DFT results

compound  space group  theory  formation energy per atom [eV per atom]
Li5Co2F12 (lithium cobalt fluoride)  C2, no. 5  r2SCAN+U  -2.6
LuCrF5  C2/c  r2SCAN+U+rVV10  -3.6
LiAsTeS  P1, no. 1  r2SCAN+D4  -0.6
Gd2TiPt5Se (gadolinium titanium platinum selenide)  I4/mmm, no. 139  r²SCAN  -1.3
GdIr5B3 (gadolinium iridium boride)  Pm, no. 6  r²SCAN  -0.5
Hf3AlN (hafnium aluminum nitride)  Cmcm, no. 63  r²SCAN  -1.1
CsAuSb (cesium gold antimonide)  Cmce, no. 64  r²SCAN  -0.6
intermetallic Ta2VRe3  P6_3/mmc, no. 194  r²SCAN  -0.2